Simulation summary

According to DFT-r2SCAN, the Al_{In} defect in hexagonal indium nitride (1 out of 18) has a substitution energy of -2.68 eV.
At the DFT-PBE level, the Vac_{Ge}^0 defect in Ge1 O4 Si1 (space group P21/c) (supercell of 36 atoms) shows an average outward relaxation of the first-neighbor shell around the defect of 0.092 Å and a maximum host-atom displacement of 0.170 Å.
At the DFT-PBE level, an Au1 In1 Sn1(0 0 1) slab (space group C2/m) (d_slab = 11.6 Å) shows an E_surf of 0.33 J/m^2.
At the DFT-PBE level, Cd2 Sb2 Sr1 (space group P-3m1) (remark: doubtful) shows a DOS near E_F (about ±0.2 eV) of 0.029 states/eV per atom.
At the DFT-PBEsol level, Mo1 N2 Ta1 (space group P3m1) shows a DOS near E_F (about ±0.4 eV) of 0.312 states/eV per atom.
At the DFT-r2SCAN level, the (101) surface of delta′-Ti2N (space group I41/amd) (11.2 Å film) shows a calculated band-gap energy of 0.00 eV.
According to DFT-PBE, a lead metaantimonate(11-20) slab (space group P-31m) (d_slab = 5.4 Å) has an E_vac − E_VBM of 6.91 eV.
At the PBE0@PBE level, RbBr (space group P4/mmm) (under +1% of biaxial strain in the (001) plane) shows a calculated maximum gap around the Fermi energy of 6.329 eV and a calculated energy of the lowest unoccupied state relative to the highest occupied state of 6.329 eV. Experimentally, unstrained RbBr (NaCl structure, Fm-3m) has a band gap of 7.2 eV.
According to SCAN, a C2 Si1(11-20) slab (space group P3m1) (d_slab = 5.9 Å) has a calculated minimum direct band gap of 0.663 eV.
According to DFT-PBE, a (001)-oriented film of Fe1 Ni1 (≈9-Å-thick layer, film plane {110} in the underlying cubic frame, outermost Fe exchanged for Ru) has a magnetic moment of 1.42 μB per atom.
At the DFT-PBEsol level, a Mg1 Se1 Te2 Zn2(1 0 0) slab (space group Imm2) (d_slab = 4.3 Å) shows an E_vac − E_VBM of 5.60 eV.
At the DFT-PBE level, Al1 Ga5 Sb6 (space group Cm) shows a ΔH_f of -0.16 eV atom⁻¹.
At the SevenNet-0+D3(BJ) (machine-learned potential) level, the (100) surface of anatase-type SnO2 (space group I41/amd) (6.0 Å film) shows an E_surf of 1.15 J/m^2.
At the DFT-PBEsol level, a Cd2 Mn1 S3(0 1 0) slab (space group Imm2) (d_slab = 12.1 Å) shows an E_vac − E_VBM of 5.03 eV.
At the DFT-PBEsol level, Cd1 S4 Zn3 (space group P-43m) shows a bulk elastic modulus of 75 GPa.
At the DFT-PBE level, a NaCl-type potassium iodide(0 0 1) slab (d_slab = 7.2 Å) shows an E_surf of 0.08 J/m^2. Measurements on it find a surface energy of 0.139 J/m² ((001) face, extrapolated to 0 K, cleavage or contact angle).
According to DFT-PBEsol, TiVCo4Sn2 (space group P4/mmm) has a DOS near E_F (about ±0.4 eV) of 0.909 states/eV per atom, a spin polarization near E_F of 4.67 %, a maximum atom-resolved spin moment of 0.995 μ_B and an enthalpy of mixing ΔH_mix from the Fm-3m end members VCo2Sn and TiCo2Sn of 0.030 meV/atom.
According to DFT-PBEsol, the Vac_{Co}^0 defect in P2-sodium cobalt oxide (32-atom supercell, referenced to the pure elements) has a formation energy of 3.35 eV.
At the HSE06@PBE level, the (010) surface of SnSi3 (space group Fmm2) (19.3 Å film, hydrogen-capped) shows an E_vac − E_VBM of 4.59 eV.
According to DFT (LDA), the Sn_{As} defect (site 3 of 5) in Al6 As5 P1 (space group Cm) (1 out of 10) has a lattice parameter along the a axis of 20.92 Å, a b of 3.971 Å, a c-axis lattice parameter of 6.906 Å, an average bond length at the dopant site (4 nearest neighbors) of 2.583 Å and a per-atom volume change ΔV/V_0 of 2.208 %.
At the DFT-PBEsol level, the (11-20) surface of GaAl2P3 (space group P3m1) (9.7 Å film) shows an E_surf of 0.96 J/m^2.
According to DFT-PBE, a sheet of WMoSe4 (space group Pmmn) (1 layer) (remark: doubtful: it includes the strain energy of another functional's geometry) has a ΔH_f of -0.60 eV atom⁻¹.
At the DFT-PBEsol level, the Vac_{Te}^0 defect (next to 3 Cd and 1 Hg) in Cd1 Hg1 Te2 (space group P3m1) (36-atom supercell, referenced to the pure elements) shows a formation energy of 1.81 eV.
According to PET-OMat-S (machine-learned potential), a Hf1 Mo1 N2(11-20) slab (space group P-6m2) (d_slab = 5.9 Å) has an E_surf of 1.80 J/m^2.